Calculated properties

crystal & symmetry & functional & remark & result \\
\hline
CaZn₂As₂ & P3̄m1, No. 164 & perturbation theory (r2SCAN) & - & ε∞ used in AMSET 10.8 \\
CrTiTe₄ & C2/m, No. 12 & DFT-r2SCAN & the magnetic order is undecided & magnetization M 0.4 μ_B/atom \\
MnIrS₄ & P2₁/c, No. 14 & DFT-r2SCAN & - & magnetization M 0.0 μ_B/atom \\
Ta2WOs & Fm-3m & PBEsol with the coupling to phonons, with spin-orbit coupling & - & γ (with SOC) 3.16 mJ/(mol K²) \\